Computed values

cubic La3SnO in Pm-3m, +1.6% biaxial strain in the (001) plane, other dimensions held
functional: SevenNet-0 (machine-learned potential)
lowest optical-branch frequency at the BZ center (negative for an imaginary mode): 30.30 1/cm

tetragonal NbPd4 in I4/m
functional: PET-OMat-S (machine-learned potential)
lowest optical-branch frequency at the BZ center (negative for an imaginary mode): 127.0 1/cm

monoclinic KNa2TlBrCl3 in Pm, -3% biaxial strain in the (001) plane
functional: SevenNet-0 (machine-learned potential)
lowest optical-branch frequency at the BZ center (negative for an imaginary mode): 44.12 1/cm

cubic ZrFeRhGa in F-43m, at 3 GPa
functional: r2SCAN
lowest optical-branch frequency at the BZ center (negative for an imaginary mode): 196.4 1/cm

tetragonal MgHf2Ti in P4/mmm
functional: MACE-MPA-0 (machine-learned potential)
lowest optical-branch frequency at the BZ center (negative for an imaginary mode): 78.40 1/cm

monoclinic Mg2Y2Cu2As3P in Cm
functional: r2SCAN
lowest optical-branch frequency at the BZ center (negative for an imaginary mode): 54.64 1/cm

orthorhombic V3MoSi2 in Cmmm, on the lattice of Ti3MoSi2
functional: PET-OMAD-S (machine-learned potential)
lowest optical-branch frequency at the BZ center (negative for an imaginary mode): 129.2 1/cm

tetragonal CdBi2SiN4 in I-42m, at 10 GPa
functional: r2SCAN
lowest optical-branch frequency at the BZ center (negative for an imaginary mode): -50.13 1/cm

WC-type ZrS in P-6m2
functional: HISS
lowest optical-branch frequency at the BZ center (negative for an imaginary mode): 329.0 1/cm

cubic Na2HgTe in Fm-3m
functional: PBEsol
lowest optical-branch frequency at the BZ center (negative for an imaginary mode): 48.65 1/cm
birefringence (n_e − n_o): 0.000

LiYS2 in I41/amd
functional: PBEsol
lowest optical-branch frequency at the BZ center (negative for an imaginary mode): 105.5 1/cm

orthorhombic ordered In0.25Ga0.75Sb in Amm2
functional: r2SCAN
lowest optical-branch frequency at the BZ center (negative for an imaginary mode): 36.21 1/cm
average κ_L at 300 K: 16.18 W/m·K
Tr(κ_L)/3 at 300 K with zero isotopic mass variance: 16.38 W/m·K

trigonal Al2WO6 in P-31m, -2.4% biaxial strain in the (0001) plane
functional: r2SCAN
lowest optical-branch frequency at the BZ center (negative for an imaginary mode): 276.5 1/cm
mean electronic dielectric constant ε_∞: 4.822
n_avg (long-wavelength limit, mean over directions): 2.196
birefringence (n_e − n_o): 0.195

orthorhombic Ta2WB4 in Immm
functional: SevenNet-l3i5 (machine-learned potential)
lowest optical-branch frequency at the BZ center (negative for an imaginary mode): 55.19 1/cm

orthorhombic Cs2PtS2 in Immm
functional: r2SCAN
lowest optical-branch frequency at the BZ center (negative for an imaginary mode): 46.38 1/cm
mean electronic dielectric constant ε_∞: 5.243
n_avg (long-wavelength limit, mean over directions): 2.290

TaTi2W3 in Amm2
functional: PET-OMAD-S (machine-learned potential)
lowest optical-branch frequency at the BZ center (negative for an imaginary mode): 120.1 1/cm